compound; space group; case; functional; result
P2 Pd8 Sb1; C2/m; -; BEEF-vdW; density of electronic states g(E) within roughly 0.4 eV on either side of the Fermi level 0.395 states/eV per atom
NiPd; Pmma; at 9 GPa; DFT (PBEsol); "density of electronic states g(E) within roughly 0.4 eV on either side of the Fermi level 1.597 states/eV per atom; spin polarization near the Fermi level -57.59 %; maximum atom-resolved spin moment 0.749 μB"
Co3 Si1 Ta2; P6_3/mmc; -; PBEsol+SOC; density of electronic states g(E) within roughly 0.4 eV on either side of the Fermi level 1.019 states/eV per atom
Al3 Fe8; R-3m; spins ferromagnetic; WC; "density of electronic states g(E) within roughly 0.4 eV on either side of the Fermi level 0.769 states/eV per atom; spin polarization near the Fermi level -35.18 %; maximum atom-resolved spin moment 2.399 μB"